HSE06 hybrid DFT predicts that ZrLu4Ge2O12 (space group C2/m, no. 12) has a theoretical electronic band gap of 5.95 eV.